r²SCAN-D4//ωB97X-D3(BJ) gives the gas-phase dissociative electron attachment e⁻ + IrCl2(OH) → IrCl2⁻ + OH (remark: not checked against measurements; a ground state's spin is unsure) a thermochemical threshold energy at 0 K of -0.20 eV.
CCSD(T)//ωB97X-D3(BJ) predicts that the gas-phase DI channel e⁻ + SiF3(NH2) → 2e⁻ + SiF2(NH2)⁺ + F (remark: not checked against measurements) has a thermochemical threshold energy at 0 K of 14.61 eV.
PBE0-D3(BJ)//ωB97X-D3(BJ) gives the gas-phase dissociative electron attachment e⁻ + AlMe2(dmp) → AlMe(dmp)⁻ + CH3 (dmp: 3-dimethylaminopropyl) (remark: not checked against measurements) a thermochemical threshold energy at 0 K of 3.39 eV.
ωB97M-V//ωB97X-D3(BJ) predicts that loss of a neutral W atom on electron ionization of gaseous W(NH3) to leave NH3⁺ and 2 free electrons (remark: not checked against measurements; a ground state's spin is unsure) has a thermochemical threshold energy at 0 K of 11.30 eV.